According to DFT (r2SCAN), Ga₉Ag₂Sr₃ (space group Immm) has a reflectance at a wavelength of 450 nm of 63 %, a reflectance at a wavelength of 550 nm of 62 %, a reflectance at a wavelength of 633 nm of 61 % and a reflectance at a wavelength of 650 nm of 61 %.

According to DFT (r2SCAN), Hf₅C₄N (space group Immm) has a reflectance at a wavelength of 450 nm of 36 %, a reflectance at a wavelength of 550 nm of 37 %, a reflectance at a wavelength of 633 nm of 37 % and a reflectance at a wavelength of 650 nm of 36 %.

At the DFT (r2SCAN) level, AgCu₂Pd₃ (space group P4/mmm) shows a reflectance at a wavelength of 450 nm of 53 %, a reflectance at a wavelength of 550 nm of 60 %, a reflectance at a wavelength of 633 nm of 61 % and a reflectance at a wavelength of 650 nm of 62 %.

At the DFT (r2SCAN) level, Ga₃Zn₄Ca₂Si (space group P4̄m2) shows a reflectance at a wavelength of 450 nm of 54 %, a reflectance at a wavelength of 550 nm of 53 %, a reflectance at a wavelength of 633 nm of 56 % and a reflectance at a wavelength of 650 nm of 56 %.

According to DFT (r2SCAN), Zn₁₀Ag₂Sr (space group Fmmm) has a reflectance at a wavelength of 450 nm of 71 %, a reflectance at a wavelength of 550 nm of 73 %, a reflectance at a wavelength of 633 nm of 76 % and a reflectance at a wavelength of 650 nm of 76 %.

According to DFT (r2SCAN), PdMoNb₂ (space group P4/mmm) has a reflectance at a wavelength of 450 nm of 64 %, a reflectance at a wavelength of 550 nm of 62 %, a reflectance at a wavelength of 633 nm of 58 % and a reflectance at a wavelength of 650 nm of 58 %.

According to DFT (r2SCAN), Al₂PtIrFe₂Mn₂ (space group P4̄m2) has a reflectance at a wavelength of 450 nm of 51 %, a reflectance at a wavelength of 550 nm of 55 %, a reflectance at a wavelength of 633 nm of 54 % and a reflectance at a wavelength of 650 nm of 53 %.

At the r2SCAN+rVV10 level, IrRhSr₂Ge₂ (space group Ibam) shows a reflectance at a wavelength of 450 nm of 28 %, a reflectance at a wavelength of 550 nm of 42 %, a reflectance at a wavelength of 633 nm of 49 % and a reflectance at a wavelength of 650 nm of 48 %.